DFT results

Compound & Space group & Case & Functional & Remark & Length of the most stretched Sr–O bond at 0% shear strain [Å] & Length of the most stretched Sr–O bond at 1.4% shear strain [Å] & Length of the most stretched Sr–O bond at 3.5% shear strain [Å] & Length of the most stretched Sr–O bond at 7% shear strain [Å] & Length of the most stretched Sr–O bond at 10.5% shear strain [Å] & Length of the most stretched Sr–O bond at 14% shear strain [Å] \\
\hline
SrTiO3 & Pm-3m & cubic perovskite structure, in shear on (001) along [110], other stresses relaxed & r2SCAN & in r2SCAN the structure is unstable, or nearly so, even before it's strained & 2.762 & 2.776 & 2.797 & 2.835 & 2.874 & 2.916 \\